Calculated properties

With r2SCAN-D4//ωB97X-D3(BJ), we obtain for the product complex of the gas-phase reaction CoCp2 + SiCl(OSiH3)3 → CoCpCl + Si(OSiH3)3(cyclo[CHCHCHCHCH]) (doublet; second reactant: a molecular model of a chloride; surface modeled: silica) (remark: not checked against measurements) a relative enthalpy at 298 K (vs. separated reactants) of 49.9 kJ/mol. Calculations on the encounter complex in the gas-phase protolytic reaction of Al(C2H5)2I with HI yielding Al(C2H5)I2 and C2H6 (spin singlet) with ωB97M-V//ωB97X-D3(BJ) (remark: not checked against measurements) yield a relative enthalpy at 298 K (vs. separated reactants) of -25.6 kJ/mol. With PW6B95-D3(BJ)//ωB97X-D3(BJ), we obtain for the pre-reaction complex of the gas-phase ligand exchange RhF6 + SiCl4 → RhClF5 + SiCl3F (quartet electronic state) (remark: not checked against measurements) a relative enthalpy at 298 K (vs. separated reactants) of -64.1 kJ/mol. With PBE0-D3(BJ)//ωB97X-D3(BJ), we obtain for the reactant complex of the gas-phase abstraction Cu(Me-amd) + OH → Cu(CH3NC(CH2)NCH3) + H2O (doublet; Me-amd: N,N'-dimethylacetamidinate) (remark: not checked against measurements) a relative enthalpy at 298 K (vs. separated reactants) of -290.8 kJ/mol. Calculations on the reactant complex of the gas-phase ligand exchange TiCpCl3 + Al(CH3)3 → Ti(CH3)Cl3 + Al(CH3)2Cp (singlet) with ωB97M-V//ωB97X-D3(BJ) (remark: not checked against measurements) yield a relative enthalpy at 298 K (vs. separated reactants) of -39.4 kJ/mol. With r2SCAN-D4//ωB97X-D3(BJ), we obtain for the reactant complex of the gas-phase abstraction Ru(acac)3 + CH3 → Ru(CH3C(O)CHC(CH2)O)(acac)2 + CH4 (triplet; acac: acetylacetonate) (remark: not checked against measurements) a relative enthalpy at 298 K (vs. separated reactants) of -7.8 kJ/mol. Calculations on the product-side complex on the gas-phase ligand-exchange pathway from TaH3I2 + AlH3 to TaH4I + AlH2I (spin singlet) with PBE0-D3(BJ)//ωB97X-D3(BJ) (remark: not checked against measurements) yield a relative enthalpy at 298 K (vs. separated reactants) of -163.0 kJ/mol. With PW6B95-D3(BJ)//ωB97X-D3(BJ), we obtain for the encounter complex in the gas-phase protolytic reaction of Ti(NH2)2I2 with NH3 yielding Ti(NH2)3I and HI (spin singlet) (remark: not checked against measurements) a relative enthalpy at 298 K (vs. separated reactants) of -61.9 kJ/mol. Calculations on the reactant complex of the gas-phase ligand exchange IrH3F3 + AlH3 → IrH4F2 + AlH2F (quartet) with r2SCAN-D4//ωB97X-D3(BJ) (remark: not checked against measurements; a species has a lower, rearranged form; strong spin-orbit coupling is left out; a species is a high-lying quartet, not what would really form) yield a relative enthalpy at 298 K (vs. separated reactants) of -259.0 kJ/mol. Calculations on the product complex of the gas-phase protolysis W((CH3)3CN)2(N(CH3)2)2 + N2H4 → W((CH3)3CN)2(N(CH3)2)(NH2NH) + HN(CH3)2 (singlet) with ωB97M-V//ωB97X-D3(BJ) (remark: not checked against measurements) yield a relative enthalpy at 298 K (vs. separated reactants) of -38.2 kJ/mol. Calculations on the reactant complex of the gas-phase ligand exchange Hf(CH3)3Cl + Al(CH3)3 → Hf(CH3)4 + Al(CH3)2Cl (singlet) with r2SCAN-D4//ωB97X-D3(BJ) (remark: not checked against measurements) yield a relative enthalpy at 298 K (vs. separated reactants) of -70.9 kJ/mol. With PBE0-D3(BJ)//ωB97X-D3(BJ), we obtain for the product complex of the gas-phase abstraction Si(CH3)3(N(CH3)2) + F → Si(CH2)(CH3)2(N(CH3)2) + HF (spin-1/2 state) (remark: not checked against measurements) a relative enthalpy at 298 K (vs. separated reactants) of -193.1 kJ/mol. With ωB97M-V//ωB97X-D3(BJ), we obtain for the gas-phase adduct of NiCl2 with SiHCl3 preceding the silylation step that forms Ni(SiCl3)Cl and HCl (triplet multiplicity) (remark: not checked against measurements) a relative enthalpy at 298 K (vs. separated reactants) of -32.8 kJ/mol. With r2SCAN-D4//ωB97X-D3(BJ), we obtain for the reactant complex of the gas-phase reaction Mo(cyclo[CH2CHCHCHCHCHCH])(CO)2 + Si(OH)(NH2)3 → MoH(cyclo[CH2CHCHCHCHCHCH])(OSi(NH2)3)(CO)2 (singlet; second reactant: a molecular model of a silanol on nitride; surface modeled: silicon nitride) (remark: not checked against measurements) a relative enthalpy at 298 K (vs. separated reactants) of -138.5 kJ/mol. Calculations on the reactant complex of the gas-phase oxidative addition CuCp + SiH2Cl2 → CuH(SiHCl2)Cp (spin singlet) with ωB97M-V//ωB97X-D3(BJ) (remark: not checked against measurements) yield a relative enthalpy at 298 K (vs. separated reactants) of -72.9 kJ/mol. Calculations on an intermediate of the gas-phase silylation Ir(hfac)(CO)2 + Si2H6 → Ir(SiH3)(CO)2 + SiH3OC(CF3)(CHC(CF3)(O)) (singlet, whose only reacting bonds are the old Ir-O and the new Ir-Si; hfac: hexafluoroacetylacetonate) with r2SCAN-D4//ωB97X-D3(BJ) (remark: not checked against measurements) yield a relative enthalpy at 298 K (vs. separated reactants) of -66.6 kJ/mol. With r2SCAN-D4//ωB97X-D3(BJ), we obtain for the reactant complex of the gas-phase reaction WCl5 + Si(OSiH3)3 → WCl4 + SiCl(OSiH3)3 (triplet; second reactant: a molecular model of an E′ centre, which is a threefold Si with an unpaired electron; surface modeled: silica) (remark: not checked against measurements; strong spin-orbit coupling is left out) a relative enthalpy at 298 K (vs. separated reactants) of -45.6 kJ/mol. With PBE0-D3(BJ)//ωB97X-D3(BJ), we obtain for the reactant-side complex in the gas-phase protolytic ligand exchange Ga(CH3)3 + CH3C(O)OH → Ga(CH3C(O)O)(CH3)2 + CH4 (spin singlet) (remark: not checked against measurements) a relative enthalpy at 298 K (vs. separated reactants) of -55.1 kJ/mol. Calculations on the reactant-side complex in the gas-phase protolytic ligand exchange RuCl4 + HN(CH3)2 → Ru(N(CH3)2)Cl3 + HCl (spin singlet) with PBE0-D3(BJ)//ωB97X-D3(BJ) (remark: not checked against measurements; a ground state's spin is unsure; spin-contaminated) yield a relative enthalpy at 298 K (vs. separated reactants) of -124.4 kJ/mol. Calculations on the reactant complex of the gas-phase reaction Mo(CO)5 + Si(OH)3(Si(OH)3) → Mo(Si(OH)3)2(CO)5 (singlet; second reactant: a molecular model of an oxygen vacancy, which is an Si-Si bond; surface modeled: silica) with ωB97M-V//ωB97X-D3(BJ) (remark: not checked against measurements) yield a relative enthalpy at 298 K (vs. separated reactants) of -95.1 kJ/mol. With PBE0-D3(BJ)//ωB97X-D3(BJ), we obtain for the reactant complex of the gas-phase ligand exchange NiCl2 + Zn(C2H5)2 → Ni(C2H5)Cl + Zn(C2H5)Cl (triplet) (remark: not checked against measurements) a relative enthalpy at 298 K (vs. separated reactants) of -32.0 kJ/mol. With r2SCAN-D4//ωB97X-D3(BJ), we obtain for the gas-phase adduct of MoBr4 with Si2Cl6 preceding the silylation step that forms Mo(SiCl3)Br3 and SiBrCl3 (triplet multiplicity) (remark: not checked against measurements) a relative enthalpy at 298 K (vs. separated reactants) of -9.2 kJ/mol. With PBE0-D3(BJ)//ωB97X-D3(BJ), we obtain for an intermediate of the gas-phase insertion Al(CH3)3 + SiHCl → Al(SiHClCH3)(CH3)2 (singlet, with both the old and the new bonds, off the path) (remark: not checked against measurements) a relative enthalpy at 298 K (vs. separated reactants) of -120.6 kJ/mol. With ωB97M-V//ωB97X-D3(BJ), we obtain for the product-complex minimum on the gas-phase potential energy surface for the protolysis Rh(CH2CHCH2)(CO)2 + CH3CH2OH → Rh(CH3CH2O)(CO)2 + CH3CHCH2 (spin singlet) (remark: not checked against measurements) a relative enthalpy at 298 K (vs. separated reactants) of 4.4 kJ/mol.